First-principles data

Formula; Symmetry; Case; Method; Remark; Result; observed
(110) m-hafnium oxide surface; -; 7.2 Å slab; HSE12; -; E_vac − E_CBM 1.52 eV; HfO2 (phase not stated): electron affinity = 2.7 eV
Y3ZnN; Cmcm; (100) surface, 3.5 Å film; r2SCAN; -; "mean distance to the closest neighbouring atom 2.381 Å; film thickness measured between the outermost atomic centers 2.450 Å; shortest interatomic distance d_min 2.167 Å"; -
Sn5As4P; I4/mmm; (110) surface, 11.3 Å film; r2SCAN; doubtful; workfunction 4.55 eV; -
silver aluminum sulfide; P3m1; substitutional tin impurity at the sulfur site (4-fold site), site fraction 1/18; r²SCAN+D3(BJ)-ATM; -; substitution energy E_sub 4.48 eV; -